First-principles data

chalcopyrite ZnSiP2 [No. 122] | revPBE+D3 | unit-cell parameter a 5.321 angstrom | lattice parameter c 10.339 angstrom; vs observed: a = 5.4, c = 10.441 Å (chalcopyrite, 298 K)